According to DFT (PBEsol), lead aluminum niobium oxide (Pb2AlNbO6) (space group Fm-3m, #225) (remark: without LO-TO splitting) has a highest optical phonon frequency at Γ of 806 cm^-1.
According to DFT-LDA, NaRhSe2 (space group R-3m) (remark: without LO-TO splitting) has a highest optical phonon frequency at Γ of 247 cm^-1.